When Y₆AlSn (P4/mmm) (at the lattice parameters of Sc₆AlSn) is calculated with r2SCAN, the mean distance to the nearest neighbour is 3.138 Å and the mean distance from the Y site to its 12 nearest neighbours is 3.160 Å.
When Sb6GaP3As4 (R3m) (on the lattice of In6GaP3As4) is calculated with r2SCAN, the mean distance to the nearest neighbour is 2.679 Å and the mean distance from the Sb site to its 4 nearest neighbours is 2.758 Å.
We ran r²SCAN+D3(BJ) on InGaSe₂Te (Cm) (-2.25% (001) biaxial strain, out-of-plane dimension fixed) and found that its mean distance to the nearest neighbour is 2.536 Å, its shortest distance from Ga to its first shell of neighbours is 2.320 Å and its longest distance from Ga to its first shell of neighbours is 2.617 Å.
We ran HSE06 on Ga₂S₂Te (Cc) (-1.5% uniaxial deformation along [100]) (remark: doubtful: two programs disagree under PBEsol) and found that its mean distance to the nearest neighbour is 2.318 Å and its shortest distance from S to its first shell of neighbours is 2.214 Å.
When Nb₅Ag (Cmmm) (+3% strain along the [100] axis, no transverse cell relaxation) is calculated with r2SCAN, the mean distance to the nearest neighbour is 2.788 Å, the shortest distance from Nb to its first shell of neighbours is 2.759 Å and the longest distance from Nb to its first shell of neighbours is 3.384 Å.
We ran r2SCAN on Rh4Pt (I4/m) (on the lattice of Rh4Ni) and found that its mean distance to the nearest neighbour is 2.630 Å and its mean distance from the Pt site to its 12 nearest neighbours is 2.653 Å.
When Sr₂ZrNbO₆ (Pm) (at the lattice parameters of Sr₂ZrTiO₆) is calculated with r2SCAN, the mean distance to the nearest neighbour is 2.038 Å and the mean distance from the Nb site to its 5 nearest neighbours is 2.005 Å.
When BaAgBiTe3 (P21/m) (on the lattice of BaAgBiSe3) is calculated with r2SCAN, the mean distance to the nearest neighbour is 2.967 Å and the mean distance from the Te site to its first shell of neighbours is 3.118 Å.
When CsScO₂ (P6₃/mmc) (at the lattice parameters of CsLuO₂) is calculated with PBEsol, the mean distance to the nearest neighbour is 2.441 Å and the mean distance from the Sc site to its 6 nearest neighbours is 2.234 Å.
When SrPtH₂ (R3̄m) (at the lattice parameters of BaPtH₂) is calculated with HSE06, the mean distance to the nearest neighbour is 1.922 Å and the mean distance from the Sr site to its 6 nearest neighbours is 2.732 Å.
We ran r2SCAN on TiVNb₆ (P4/mmm) (at the lattice parameters of TiVMo₆) and found that its mean distance to the nearest neighbour is 2.698 Å and its mean distance from the Nb site to its 8 nearest neighbours is 2.708 Å.
We ran r2SCAN on ZnBeSe₂ (I4̄2d) (shear strain of +3% between the [110] and [001] directions) and found that its mean distance to the nearest neighbour is 2.285 Å, its shortest distance from Zn to its first shell of neighbours is 2.435 Å and its longest distance from Zn to its first shell of neighbours is 2.455 Å.
We ran HSE06 on RbN₃ (R3̄m) (at the lattice parameters of KN₃) and found that its mean distance to the nearest neighbour is 1.599 Å and its mean distance from the Rb site to its 6 nearest neighbours is 2.881 Å.
When Co₂N (Pnnm) (shear strain of +3.6% between the [001] and [100] directions) is calculated with r2SCAN, the mean distance to the nearest neighbour is 1.862 Å, the shortest distance from Co to its first shell of neighbours is 1.862 Å and the longest distance from Co to its first shell of neighbours is 1.892 Å.
We ran r2SCAN on Mo7Ir (Pm-3) (on the lattice of Ta7Ir) and found that its mean distance to the nearest neighbour is 2.667 Å and its mean distance from the Mo site to its first shell of neighbours is 3.011 Å.
When MnRh₂Al₃ (P4/mmm) (+1.5% (001) biaxial strain, out-of-plane dimension fixed) is calculated with r2SCAN, the mean distance to the nearest neighbour is 2.604 Å, the shortest distance from Mn to its first shell of neighbours is 2.665 Å and the longest distance from Mn to its first shell of neighbours is 2.665 Å.